According to DD-RSH-CAM, Sr on Si's site in beta-Si3N4 (P63/m) (remark: the carriers may be the host's own; a charge may not be stable) has a transition level above valence band (+4/+3) of 0.68 eV and a transition level below conduction band (+4/+3) of 6.19 eV.
According to r²SCAN, platinum in an interstitial position in sapphire (Al2O3) (total spin moment of 1 μB in the -1 charge state and 0 μB in the -2 charge state, with a metastable structure in the -1 charge state) (remark: one charge is never the lowest (negative U); this method missed its lab check) has a transition level above valence band (-1/-2) of 3.71 eV and a transition level below conduction band (-1/-2) of 3.44 eV.
At the harmonic transition-state theory on RPBE//rev-vdW-DF2 level, the surface reaction SiH2I2* → SiHI2* + H* on silicon-terminated tetragonal MoSi2(112) precovered with 4.0 N(CH3)2/nm² (surface cell area 1.24 nm²) shows a log10 of the reaction probability per collision from the gas (300 °C, if the layer doesn't block it) of -24.6.
At the r2SCAN+rVV10 level, zinc blende GaN co-doped with 33.3% Ca and 16.7% Nb on the cation sites (zero stress, one Ga24Ca16Nb8N48 special quasirandom structure (SQS)) shows an effective coordination number of Ga of 3.8, a mean bond length of Ga of 1.967 Å, an effective coordination number of Nb of 3.8, a mean bond length of Nb of 1.942 Å, an effective coordination number of Ca of 3.9 and a mean bond length of Ca of 2.303 Å.
According to ωB97X-D3(BJ), the product complex of the gas-phase protolysis Ir(hfac)(CO)2 + HCl → IrCl(CO)2 + Hhfac (singlet; Hhfac: hexafluoroacetylacetone (enol), hfac: hexafluoroacetylacetonate) has an entropy at 298 K and 1 bar relative to the separated reactants of -132.3 J/(mol K) and a total Hirshfeld charge on the first reactant's atoms of 0.11 e.
According to r²SCAN, an In atom (with a share of the trapped electrons; neighbours O at 2.09, 2.19 and 2.26 Å; nearest metal Ga at 2.71 Å; 2.02 Å from the defect) at an O vacancy holding one H (charge -1; as H on metal; the missing O was bonded to 4 In; nearest metals In at 2.0 Å, In at 2.5 Å, In at 2.5 Å, Ga at 2.7 Å and In at 3.2 Å) in amorphous In-Ga-Zn oxide (In:Ga:Zn = 10:1:1) (remark: such values missed their lab check, which had only other elements; a learned potential made the glass; it may ionize in a larger cell; metals trap two of the electrons, and in HSE06 such forms are almost never as stable as charge +1; includes a lasting rearrangement of the glass) has a quadrupole coupling C_Q of ¹¹⁵In of -304 MHz and a field-gradient asymmetry η of 0.63.
According to r²SCAN, an O atom (bonded to 1 Ga and 2 Zn; 3.44 Å from the defect) at interstitial H (charge -1; as a hydroxyl; nearest metals Zn at 2.4 Å, Zn at 2.4 Å, In at 2.6 Å, In at 2.7 Å and Ga at 3.1 Å) in amorphous InGaZnO_x (In/Ga/Zn molar ratio 5/1/6) (remark: not checked against measurements; a learned potential made the glass; it may ionize in a larger cell; metals trap two of the electrons, and in HSE06 such forms are almost never as stable as charge +1; without the cell's charged background, about 0.2 eV higher per unit of positive charge; with the core hole its sign may differ) has an initial-state O 1s binding-energy shift (relative to its element's mean in the defect-free film) of -0.21 eV and an initial-state O 1s binding-energy shift (relative to the same atom without the defect) of -0.06 eV.
According to r²SCAN, an O atom (bonded to 3 In; 3.52 Å from the defect) at interstitial H (charge -1; as H on metal; nearest metals In at 1.8 Å, Zn at 2.1 Å, Ga at 2.7 Å, Zn at 3.1 Å and Ga at 3.5 Å) in amorphous InGaZnO_x (In/Ga/Zn molar ratio 3/2/1) (remark: such values missed their lab check; a learned potential made the glass; usually not the lowest form at this charge) has a quadrupole coupling C_Q of ¹⁷O of 6.21 MHz and a field-gradient asymmetry η of 0.33.
At the HSE06 level, an yttrium atom occupying a zirconium lattice site adjacent to an yttrium atom occupying a zirconium lattice site in monoclinic ZrO2 (charge -1, spin 1/2, about C1 symmetry, nucleus: O with 2 Zr at 2.00 to 2.14 Å and 1 Y at 2.18 Å, 2.87 Å from the atom with the most spin) (remark: this charge is never the stable one) shows an isotropic ¹⁷O hyperfine coupling a of -6.93 MHz, an axial ¹⁷O hyperfine coupling b (A∥ = a + 2b) of -5.78 MHz, a quadrupole coupling eQVzz/h of ¹⁷O of -1.10 MHz, a field-gradient asymmetry η of 0.28, a net spin on the atom (in its Voronoi cell) of 0.032 electrons and a net s spin on the atom (in its PAW sphere) of 0.001 electrons.
At the LC-ωPBE-D3(BJ)/SMD//B3LYP-D4 level, the aqueous cleavage of the Ga-P bond of Ga(OH)2(H2O)-PH2 (a cluster model of GaP) by H3PO4 (no further explicit waters, etchant at 1 mol/L, a path on which the metal first binds the new group) (remark: this method missed its lab check; the metal has fewer neighbors than in many solids, so may react far more easily than its film; the metal may hold too few waters; ωB97M-V's barriers on metals are below measured ones) shows a Gibbs energy barrier at 25 °C (largest rise from the reactants or any minimum reached first) of 47.5 kJ/mol and a log10 of the Eyring rate per bond in s⁻¹ (25 °C, 1 mol/L of etchant) of 4.5.
According to PBEsol, a kink in a step parallel to the [1-11] direction on the (110) facet of NiAl (Pm-3m, cubic) (unreconstructed vicinal (6 5 -2) surface, kink spacing 8.3 Å, terrace width 7.7 Å, kink short by 0.5 Al atoms relative to bulk and terraces, Ni atom with 7 neighbours within 2.98 Å) has an outward displacement from the bulk site (normal to the vicinal surface) of -0.27 Å, a mean change in its bond lengths from the bulk of -5.5 % and a centre of its occupied d states (relative to the Fermi level) of -1.58 eV.
According to HSE06, a ruthenium atom occupying a zinc lattice site in ordered Mg0.5Zn0.5O (Pmc21, orthorhombic) (chemically ordered alloy) has a highest stable charge of 3 e and a lowest stable charge of 0.00 e.
According to G0W0@ωB97X-D3(BJ)//ωB97X-D3(BJ), gaseous Hf(NCO)3 (name: tris(isocyanato)hafnium) (remark: not checked against measurements) has a binding energy of occupied level 7 (counted from the highest, with levels of like energy grouped) of 17.1 eV, a binding energy of occupied level 8 (counted from the highest, with levels of like energy grouped) of 17.9 eV, a binding energy of occupied level 9 (counted from the highest, with levels of like energy grouped) of 18.2 eV, a binding energy of occupied level 10 (counted from the highest, with levels of like energy grouped) of 28.7 eV and a binding energy of occupied level 11 (counted from the highest, with levels of like energy grouped) of 34.3 eV.
According to HSE06 on r2SCAN geometries, MgZnO2(Pmc21):Ce_Mg 12.5%, 2.6×10²¹ cm⁻³ (chemically ordered alloy, periodic neutral impurities, r2SCAN lattice of the undoped host, spin-orbit coupling neglected) (remark: this method missed its lab check) has a rise of the absorption edge (undoped host with as many electrons in rigid bands) of 1.617 eV, an optical effective mass (undoped host with as many electrons in rigid bands) of 0.575 m_e and a unscreened plasma energy (undoped host with as many electrons in rigid bands) of 2.52 eV.
At the optB88-vdW//rev-vdW-DF2 level, the decomposition of SiICH2CHCH2* into SiCH2CHCH2* and I* over Ni/Si-terminated NiSi(010) (lattice constants ordered b < a < c) (remark: the same calculation in rev-vdW-DF2 missed its lab check) shows an activation barrier from the adsorbed reactant of 0.13 eV.
At the r2SCAN on r2SCAN+rVV10 geometries level, reacted MoCl5 (split into Mo (on Ta) and 5 × Cl (on Ta)) on bare Ta(110) (coverage 0.81 per nm²) (remark: other products may be lower) shows a work function with the adsorbate of 4.12 eV.
At the RPBE level, Cl_1 on Zr(0001) (remark: the same calculation in r2SCAN+rVV10 missed its lab check on barriers; the program warned about an electronic state; the slab's magnetism may be an artefact) shows a hopping diffusion barrier in the easiest direction of 0.160 eV.
According to HISS, an N dangling-bond site backed by two Si with F added, close to the Si3N4/polar-Al0.25Ga0.75N interfaces (4.6 Å deep in a-Si3N4 on N-face Al0.25Ga0.75N (000-1), interface 2) (remark: one site in one model; a metastable level in HSE06; a lower structure may be missing; a nearby site is lower; a lower state of another sort isn't counted; the defect moves or rebonds away from this site; the carrier is trapped on other atoms nearby; the same calculation in HSE06 missed its lab check) has a transition level above valence band of Al0.25Ga0.75N (+1/0) of 1.89 eV.
According to r²SCAN, Ar at a vacancy trap on the Ti sublattice of TiC (Fm-3m, cubic) (Ar coordinated by 5 Ti and 9 C, host C displaced from the lattice sites) (remark: rough, from a coarse k-mesh) has a relaxation volume of 8.3 Å³.
At the r2SCAN + harmonic transition-state theory level, a Si₂Ge≡Si• defect at a HfO2/SiO2 dielectric on Si0.5Ge0.5(001) pseudomorphic to Si (0.6 Å into the Si0.5Ge0.5 from interface 4, the lower (001) face of Si0.5Ge0.5 against SiO2, total charge +1, reaction: Si-H + H on an anion → bare Si + H2) (remark: one path at one site in one model; only H's modes are counted; no tunnelling; the same calculation in HSE06 missed its lab check) shows a kinetic isotope effect on the reverse rate, hydrogen over deuterium (at 125 °C) of 1.9 and a kinetic isotope effect on the reverse rate, hydrogen over deuterium (at 400 °C) of 1.9.
At the r²SCAN level, an oxygen atom occupying a carbon lattice site adjacent to a nitrogen atom occupying a carbon lattice site in 4H-SiC (4H polytype, charge -1, C1 symmetry, atom: the defect's O, with 2 Si as neighbours) shows a single-atom (Einstein) wavenumber (stiffest axis, with all other atoms held) of 887 cm-1, a single-atom (Einstein) wavenumber (middle axis, with all other atoms held) of 465 cm-1 and a single-atom (Einstein) wavenumber (softest axis, with all other atoms held) of 298 cm-1.
At the r²SCAN level, an O atom (neighbours Ga at 1.83 Å (which has 4 O), Zn at 1.97 Å (3 O), In at 2.13 Å (4 O); 2.75 Å from the defect) at an O vacancy (charge 0; the missing O was bonded to 2 In and 1 Zn; nearest metals In at 1.7 Å, In at 1.9 Å, Zn at 2.0 Å, Zn at 2.9 Å and Ga at 3.6 Å) in amorphous InGaZnO_x (In/Ga/Zn molar ratio 2/1/2) (remark: such values missed their lab check; a learned potential made the glass; the sign means little, as η is near 1) shows a quadrupole coupling C_Q of ¹⁷O of -5.05 MHz and a field-gradient asymmetry η of 0.92.
At the HSE06 level, a substitutional nickel atom in cubic diamond (C) (charge +1, spin 1/2, about C2v symmetry, nucleus: Ni with 4 C at 1.75 to 1.78 Å, part of the defect and with the most spin) shows a net spin on the atom (in its Voronoi cell) of 0.293 electrons, a net s spin on the atom (in its PAW sphere) of 0.002 electrons, a net p spin on the atom (in its PAW sphere) of 0.094 electrons and a net d spin on the atom (in its PAW sphere) of 0.180 electrons.
At the PBEsol on HSE06 geometries level, Ga on Hf's site next to W on Hf's site in HfZrO4 (Pc) (polar orthorhombic phase, Hf and Zr in alternate (001) planes, charge 0, spin 1/2, about C1 symmetry, nucleus: Zr with 7 O at 2.06 to 2.27 Å, 3.39 Å from the atom with the most spin) (remark: hardly checked against measurements for such a metal; the isotropic part lacks core polarization) shows an axial ⁹¹Zr hyperfine coupling b (A∥ = a + 2b) of -0.82 MHz.
According to r2SCAN with HSE06 band edges, interstitial N in WO3 (P21/c) (remark: a lower state may be missing; a charge may not be stable; a further charge may be stable) has a highest stable charge of 5 e.
According to r2SCAN+rVV10//rev-vdW-DF2, the surface reaction RhCl(CO)2(ads) → Rh(CO)2(ads) + Cl(ads) on Al/Rh-terminated RhAl(110) initially covered with 11.9 H adatoms per nm² (surface cell area 1.01 nm²) (remark: the same calculation in rev-vdW-DF2 missed its lab check on clean surfaces' barriers; the barrier may be too high, as the path starts above the reactants' lowest state; the saddle has no imaginary mode on a rigid slab) has an activation barrier from the adsorbed reactant of 0.70 eV and an energy of the transition state relative to the gas-phase reactant of -2.54 eV.
According to r2SCAN+rVV10, one adsorbed ruthenium atom at a step with a triangular microfacet (B type) on the (0001) surface of magnesium (remark: this method missed its lab check on barriers; the search for paths was incomplete; the adatom is metastable, as it's lower once it enters or rearranges the surface; it may sink or react before it hops; a saddle lies slightly off the traced path; functionals disagree on its spin) has a hopping barrier on the upper terrace of 0.111 eV, a hopping barrier along the step's foot of 0.174 eV, a Ehrlich-Schwoebel barrier by a hop (descent saddle less terrace saddle) of 0.710 eV, a barrier for descending the step by exchange, from its upper edge of 0.033 eV and a Ehrlich-Schwoebel barrier by exchange (descent saddle less terrace saddle) of -0.078 eV.
At the transition-state theory on rev-vdW-DF2//r2SCAN+rVV10 level, the etch step (*Ge)(*GeH)GeF2 + HF(g) → (*GeH)GeF3 + *GeH (HF breaking the Ge-Ge back bond; once the site has reacted with 1 HF) on Ge(110), with one H on each top Ge atom (1.36 nm² cell) (remark: r2SCAN+rVV10 missed its lab check on barriers; a higher saddle may lie on the way) shows a log10 of the rate of crossing the barrier in s⁻¹ (from the gas at 1 Torr, per free site, 25 °C) of -14.3, a log10 of the rate of crossing the barrier in s⁻¹ (from the gas at 1 Torr, per free site, 250 °C) of -6.9, a log10 of the rate of crossing the barrier in s⁻¹ (from the gas at 1 Torr, per free site, 600 °C) of -3.0, a log10 of the rate constant of crossing the barrier in s⁻¹ (from the adsorbed state, 25 °C) of -10.5, a log10 of the rate constant of crossing the barrier in s⁻¹ (from the adsorbed state, 250 °C) of -0.9 and a log10 of the rate constant of crossing the barrier in s⁻¹ (from the adsorbed state, 600 °C) of 4.2.
At the HSE06 level, a niobium atom occupying a hafnium lattice site adjacent to a lanthanum atom occupying a hafnium lattice site in m-HfO2 (q = +2, S = 1, approximate C1 symmetry) shows a net spin on all the Hf atoms of -0.07 electrons, a net spin on all the La atoms of 0.03 electrons, a net spin on all the Nb atoms of 0.00 electrons and a net spin on all the O atoms of 2.04 electrons.
According to rev-vdW-DF2, the band of the Si-O stretch of OH bonded to Si (mixed with the Si-O stretch of O bonded to Ru and Si; the highest in wavenumber of 3 such; one mode per cell) at the reacting site after the step O-H* + O-Ru(C5H5)* → (O)2Ru* + CpH (earlier: RuCp2 binds at O-H and loses Cp as CpH) on a-SiO2 with 4.1 surface OH sites per nm² (cell area 1.5 nm²) (remark: not checked against measurements; one small patch, and a learned potential made the glass; the product may have lower forms) has an infrared intensity (per cell, field normal to the surface) of 0.0 km/mol.
At the rev-vdW-DF2 level, the reaction HI* → H* + I* on Al/Cu-terminated η2-CuAl(001) (axes b < c < a) (remark: the saddle is mainly another motion than the bond's breaking) shows a I-H distance in the transition state (breaking bond) of 1.65 Å, a magnitude of the transition state's imaginary frequency (rigid slab) of 29 cm-1, a net Bader charge on the adsorbate in the transition state of -0.05 e and a zero-point correction to the forward barrier of -0.01 eV.
According to r2SCAN+rVV10, a single Ni_ad on bare, dimerized Si(100) (buckled, p(2×2)) (remark: this method missed its lab check on barriers; the search for paths was incomplete; the adatom is metastable, as it's lower once it enters or rearranges the surface; it may sink or react before it hops; it lies within the top layers, so is no ordinary adatom) has a hopping diffusion barrier in the easiest direction of 0.683 eV.